cubic K3Bi (Fm-3m) was studied in GW (G0W0@PBEsol), where its theoretical E<sub>g</sub> equals 0.66 eV.
In experiments on unstrained ZnO (zinc blende, F-43m), the band gap is 3.27 eV. zinc blende ZnO (uniaxially strained by +1% along [001]) was studied in GW (G0W0@PBE), where its theoretical E<sub>g</sub> equals 1.80 eV.
In the lab, KF (Fm-3m) shows a band gap of 10.7 eV (rocksalt). Within PBE0@PBE, rock salt potassium fluoride is found to have a theoretical E<sub>g</sub> of 9.20 eV.
brucite MgH<sub>2</sub>O<sub>2</sub> was studied in PBE+D3(BJ), where its theoretical E<sub>g</sub> equals 4.50 eV.
Within WC, hexagonal Cu<sub>5</sub>Ca (No. 191) (fixed CaPd<sub>5</sub> cell) is found to have a theoretical E<sub>g</sub> of 0.00 eV.
As measured, ScN (Fm-3m) has a band gap of 0.9 eV. Within DFT (r2SCAN), rock salt scandium nitride (No. 225) is found to have a theoretical E<sub>g</sub> of 0.29 eV.
Experiment gives KI (Fm-3m) a band gap of 6.0 eV (rocksalt). cubic potassium iodide (KI) (No. 225) was studied in HSE06@PBE, where its theoretical E<sub>g</sub> equals 4.91 eV.
Within DFT-PBE, tetragonal HfZr<sub>2</sub>CN<sub>2</sub> (No. 139) (fixed Ti<sub>2</sub>HfCN<sub>2</sub> cell) is found to have a theoretical E<sub>g</sub> of 0.00 eV.
In the lab, unstrained TiN (rock-salt (B1), Fm-3m) shows a band gap of 0 eV (a metal, no gap). Within DFT-PBEsol, titanium nitride (TiN) (uniaxially strained by +2% along [111]) is found to have a theoretical E<sub>g</sub> of 0.00 eV.